| Crystal | Space group | Theory | Calculated band gap [eV] |
|---|---|---|---|
| In$_4$CdP$_4$S | R3m | r²SCAN+rVV10 | 0.9 |